formula	system	functional	remark	result
non-crystalline Ga$_{2}$O$_{3}$	hydroxyl's O at interstitial H (charge +1)	HSE06 on r2SCAN geometries	such values missed their lab check; a learned potential made the glass; some sites include a lasting rearrangement of the glass	average magnitude of C_Q = e²qQ/h for ¹⁷O across 31 sites 6.30 MHz; minimum absolute nuclear quadrupole coupling constant C_Q of oxygen-17 among 31 sites 3.15 MHz; largest absolute ¹⁷O quadrupole coupling constant C_Q among 31 sites 8.21 MHz; variability (1 SD) in the magnitude of the ¹⁷O QCC (C_Q) across 31 sites 1.09 MHz; ¹⁷O NQCC magnitude abs(C_Q), averaged over the 26 sites where it is bonded to 2 Ga 6.61 MHz; ¹⁷O NQCC magnitude abs(C_Q), averaged over the 5 sites where it is bonded to 3 Ga 4.69 MHz
a-In–Ga–Zn–O with cation ratio In:Ga:Zn = 2:1:3	hydroxyl's O at interstitial H (charge -1; with two electrons trapped on metals)	LAK on r2SCAN geometries	such values missed their lab check; a learned potential made the glass; most sites may ionize in a larger cell; some sites aren't minima in HSE06; most sites include a lasting rearrangement of the glass; most sites are probably less stable than at charge +1	¹⁷O NQCC magnitude abs(C_Q), averaged over the 4 sites where it is bonded to 3 Zn 4.73 MHz